We ran r2SCAN on Be_Si in 4H-carborundum in P63mc, hexagonal (2b site, CN = 4 (C), d_avg = 1.89 Å) and found that its distance from the Be atom to its nearest neighbour, C (charge -1) is 1.84 Å and its displacement of the Be atom from the lattice site (charge -1) is 0.18 Å.